{"compound": "Al₃NiCoIr", "space_group": "P4mm, no. 99", "system": "neutral Ir-on-Co antisite defect, 24-atom cell, from the pure elements", "method": "DFT-PBEsol", "formation energy [eV]": -0.62}
{"compound": "Zn₂MgO₃", "space_group": "P3m1, no. 156", "system": "neutral O vacancy (site 5 of 6), 36-atom cell, from the pure elements", "method": "SevenNet-l3i5 (machine-learned potential)", "formation energy [eV]": 4.01}
{"compound": "HgZn₂SeTe₂", "space_group": "P3m1, no. 156", "system": "neutral Zn-on-Hg antisite defect, 24-atom cell, from the pure elements", "method": "DFT-PBEsol", "formation energy [eV]": -0.75}
{"compound": "ZrNbO₄", "space_group": "P-4m2, no. 115", "system": "neutral O vacancy (4-fold site), under -2.4% of biaxial strain in the (001) plane, 24-atom cell, from the pure elements", "method": "DFT (LDA)", "remark": "doubtful: it includes the strain energy of another functional's geometry", "formation energy [eV]": 4.73}
{"compound": "HfZr3O8", "space_group": "P-42m", "system": "neutral O vacancy (next to 1 Hf and 1 Zr), 24-atom cell, from the pure elements", "method": "DFT (LDA)", "remark": "doubtful: it includes the strain energy of another functional's geometry", "formation energy [eV]": 6.86}
{"compound": "Al₃ScO₆", "space_group": "Cm, no. 8", "system": "neutral O vacancy (next to 2 Al and 1 Sc), 30-atom cell, from the pure elements", "method": "DFT-PBEsol", "formation energy [eV]": 6.38}
{"compound": "Zn₃HgCd₂Te₆", "space_group": "P3m1, no. 156", "system": "neutral Te-on-Zn antisite defect (site 1 of 3), 36-atom cell, from the pure elements", "method": "DFT (LDA)", "remark": "doubtful: it includes the strain energy of another functional's geometry", "formation energy [eV]": 2.14}
{"compound": "SnSiGe2", "space_group": "Pm", "system": "neutral Sn vacancy (site 1 of 3), 24-atom cell, from the pure elements", "method": "DFT-PBEsol", "remark": "doubtful: it includes the strain energy of another functional's geometry", "formation energy [eV]": 1.66}
{"compound": "ordered Zr₀.₅Ti₀.₅N", "space_group": "R-3m, no. 166", "system": "neutral Zr-on-Ti antisite defect, 28-atom cell, from the pure elements", "method": "DFT-PBEsol", "formation energy [eV]": 0.12}
{"compound": "Nb₂OC", "space_group": "Imm2, no. 44", "system": "neutral Nb vacancy (next to 4 C and 2 O), 36-atom cell, from the pure elements", "method": "DFT (LDA)", "remark": "doubtful: it includes the strain energy of another functional's geometry", "formation energy [eV]": 4.19}
{"compound": "ordered Ge₀.₈Si₀.₂", "space_group": "P-1, no. 2", "system": "neutral Si-on-Ge antisite defect (site 4 of 4), 30-atom cell, Ge-rich", "method": "PET-OMAD-S (machine-learned potential)", "formation energy [eV]": -0.01}
{"compound": "ordered Sc₀.₅In₀.₅N", "space_group": "R-3m, no. 166", "system": "neutral In vacancy, under +2% of biaxial strain in the (0001) plane ({111} on the underlying cubic axes), 28-atom cell, from the pure elements", "method": "MACE-MPA-0 (machine-learned potential)", "formation energy [eV]": 0.96}